At the HSE06 hybrid DFT level, V_O–2F complex near the interface of a-HfO2 on a-InGa3Zn2O8 (0.7 Å into the amorphous InGa3Zn2O8 from interface 1) (remark: one site in one model; a nearby site is lower; a lower state of another sort isn't counted; a lower structure may be missing; not checked against measurements) shows a binding energy (positive if bound) relative to 2 separate atoms of interstitial F 5.4 Å into the amorphous InGa3Zn2O8, Fermi level at the VBM of amorphous InGa3Zn2O8 of -4.84 eV, an interstitial-F binding energy (positive if bound) relative to 2 separate F_i 5.4 Å into amorphous InGa3Zn2O8, Fermi energy at the a-InGa3Zn2O8 gap center of 0.88 eV and an EB (bound if positive) relative to 2 separate interstitial F atoms at 5.4 Å in a-InGa3Zn2O8, for EF = E_CBM(a-InGa3Zn2O8) of 1.96 eV.